Computed values

Calculations on an In atom (neighbours O at 2.07, 2.13, 2.14, 2.17 and 2.34 Å; nearest metal Ga at 3.28 Å; 5.01 Å from the defect) at an O vacancy (charge +1; the missing O was bonded to 1 In and 3 Zn; nearest metals Zn at 1.9 Å, Zn at 2.1 Å, In at 2.1 Å, Zn at 2.5 Å and Ga at 3.3 Å) in amorphous InGaZnO4 with LAK on r2SCAN geometries (remark: not checked against measurements; a learned potential made the glass; it may ionize in a larger cell; the isotropic part lacks core polarization; this form is never the stable one in HSE06) yield an A_iso(¹¹⁵In) of 132 MHz, a ¹¹⁵In A-tensor principal value (smallest by absolute value) of 129 MHz, a ¹¹⁵In HFCC (intermediate-magnitude principal component) of 130 MHz and a largest-magnitude eigenvalue of the In-115 hyperfine matrix of 135 MHz.
Calculations on the aqueous cleavage of the Si-N bond of SiF3-NHSiH3 (a cluster model of silicon nitride) by water (helped by H3PO4) (3 further explicit waters, etchant at 1 mol/L, associative path) with LC-ωPBE-D3(BJ)/SMD//B3LYP-D4 (remark: this method missed its lab check) yield a Gibbs free energy of the fourth intermediate (adduct) relative to the separated reactants at 25 °C of -39.8 kJ/mol, a G_rel of the 5th TS (Si-O bond scission, T = 25 °C, referenced to separated reactants) of 4.1 kJ/mol, a ΔG of the fifth intermediate (adduct) vs. separated reactants at 25 °C of -12.8 kJ/mol and a Gibbs free energy change from the separated reactants to the product complex at 25 °C of -18.9 kJ/mol.
With PBEsol on HSE06 geometries, we obtain for a vacancy–Li defect pair (V_Si–Li_i) in diamond cubic Si (space group Fd-3m, #227) (charge +1, spin 1, about Cs symmetry, nucleus: Si with 4 Si at 2.35 to 2.36 Å, 3.65 Å from the atom with the most spin, mean of 2 alike) (remark: the isotropic part lacks core polarization) a Si-29 contact hyperfine constant of -6.28 MHz and an A_dip(²⁹Si) (A∥ = A_iso + 2A_dip) of -1.93 MHz.
Calculations on an α-In2Se3 bilayer whose upper layer (4-fold side down) shifts laterally from BcCaB to CaAbC over an AcBbA lower layer (4-fold side up) (under a vertical pressure of 1 GPa, sites lettered from the bottom, anions in capitals) with DFT (LDA) (remark: not checked against measurements) yield a monolayer 2D elastic constant C11 of 71.7 N/m and a monolayer 2D elastic constant C12 of 30.3 N/m.
With r2SCAN+rVV10//rev-vdW-DF2, we obtain for Zr(CH3NCH2)(N(CH3)2) adsorbed on Si-terminated ZrSi2(021) (axes c < a < b) (remark: the same calculation in rev-vdW-DF2 missed its lab check) a formation energy (reference phases: Zr(s), CH4(g), NH3(g), H2(g)) of 1.47 eV.
With DD-RSH-CAM, we obtain for a Br atom occupying an O lattice site (Br_O) in rutile GeO2 (remark: a further charge may be stable; this method missed its lab check) a maximum stable charge state of 1 e and a minimum stable charge state of 0.00 e.
With r2SCAN ΔSCF on r2SCAN+rVV10 geometries, we obtain for a surface Ti atom (bonded to 5 N, and to C of the adsorbate; level with the adsorbate-free surface's top heavy atom; one of 2 alike) beside intact adsorbed thiophene on clean (100) surface of TiN (coverage 0.86 per nm²) (remark: its lab check passed, but had no case like this) a Ti 2p3/2 chemical shift referenced to the substrate's own Ti 2p3/2 line of 0.29 eV, a Ti 2p3/2 initial-state shift vs. the substrate line of 0.30 eV and a core-hole screening contribution to the Ti 2p3/2 BE shift relative to the substrate signal of -0.01 eV.
With DFT-PBEsol, we obtain for t-ZrO2:Y (P42/nmc) with 6.25% Y on the cation sublattice and 1.56% charge-compensating V_O on the O sublattice (clamped to the polar phase's (001) plane at +2% biaxial strain, in its own lowest orientation, one quasi-random Zr30Y2O63 cell) (remark: not checked against measurements; the tetragonal cell is distorted, and is tetragonal only on average) a mean high-frequency relative permittivity of 5.26.
With transition-state theory on optB88-vdW//r2SCAN+rVV10, we obtain for the reaction [C6H6N]* + AlMe2(OiPr) → Me* + [C6H6N]AlMe(OiPr) (AlMe2(OiPr) = isopropoxodimethylaluminium) at a full inhibitor layer of aniline (bound by aniline + OH* → C6H6N* + H2O; 4.5 per nm²) on amorphous Al2O3 surface with an OH density of 7.2 nm⁻² (1.11 nm² cell, gas at 10 Pa) (remark: not checked against measurements; a higher saddle may lie on the way; an unconfirmed saddle; one patch of a glass that a learned potential made; the slab has a lower form; with estimated vibrations) a log10 of net reaction events per site per second at 150 °C, disregarding competing reactions of -33.1, a log10 of net reaction events per site per second at 250 °C, disregarding competing reactions of -27.7 and a log10 of net reaction events per site per second at 350 °C, disregarding competing reactions of -24.1.
Calculations on D022 Al3Ti (space group I4/mmm) with rev-vdW-DF2 yield a volume per atom of 15.8 Å^3/atom.
Calculations on Cl substituting for Ti at the metastable form of the coincidence interface of C54 TiSi2(001) with N-terminated TiN(111) (most stable site, one solute atom per 1.38 nm², matched at 7:19 surface cells, rotated by 4.2°, TiN strained by -3.1% and -3.6%, with a the shortest axis and c the longest) with DFT (r2SCAN) (remark: an idealized interface, with no sites tried inside the TiN; the clean interface may be only metastable) yield a nearest Ti neighbour distance from the Cl solute of 2.35 Å, a nearest Si neighbour distance from the Cl solute of 2.63 Å, a nearest N neighbour distance from the Cl solute of 2.89 Å, an atoms-in-molecules (AIM) charge of the Cl solute atom of -0.74 e and a Voronoi cell volume of the Cl solute of 18.1 Å^3.
Calculations on the aqueous cleavage of the Si-Cl bond of SiH3-Cl by HF (3 further explicit waters, etchant at 1 mol/L, associative path) with ωB97M-V/C-PCM//B3LYP-D4 (remark: this method missed its lab check; rough, as its top isn't a saddle) yield an effective activation Gibbs energy at 25 °C (maximum rise above the lowest preceding minimum, reactants included) of 32.5 kJ/mol and a log10 of the reaction rate per bond in 1/s from the Eyring equation at 25 °C with 1 M etchant of 7.1.
Calculations on oxygen vacancy near the a-Al2O3/a-SiO2 interface (5.2 Å into the amorphous Al2O3 from interface 1, at a site bonded to 4 Al, Fermi level at the VBM of amorphous Al2O3, against O2 molecules) with HISS (remark: one site in one model; not converged with the cell's size; not checked against measurements) yield a formation energy (q = -2) of 19.00 eV.
With PBEsol on rescaled r2SCAN geometries, we obtain for a free-standing 0.44 nm thick (0001) film of NbSi2 (space group P6222) (2 atomic layers) (remark: this method missed its lab check on elements' work functions) a work function Φ of 4.41 eV.
Calculations on one N2 molecule in OSG network (SiCOH) of composition Si32C16O48H32 whose bridging units are 25% CH2 (at one cell's bottleneck, in a ring of 7 Si and 7 O atoms, centred 2.47 Å from the nearest atom of the undisturbed glass, closest contact N to O 2.69 Å) with r2SCAN on r2SCAN+rVV10 geometries (remark: not checked against measurements; the glass is a bond-switching model) yield a permeation barrier (highest point on the lowest-barrier path through the glass, relative to the free gas) of 0.68 eV and a diffusion barrier (highest point on the lowest-barrier path through the glass, relative to the lowest-energy site) of 0.74 eV.
With rev-vdW-DF2//r2SCAN+rVV10, we obtain for the reaction MoCl5 → MoCl5* (between the inhibitors) at a full inhibitor layer of 1-hexyne (bound by BuCCH → C6H9* + ½ H2; 5.9 per nm²), less one molecule per cell, on bare Mo(110) (1.54 nm² cell) (remark: not checked against measurements; the top may be a constrained point on the way into the layer) a transition-state energy referenced to the reactants at infinite separation of -0.26 eV.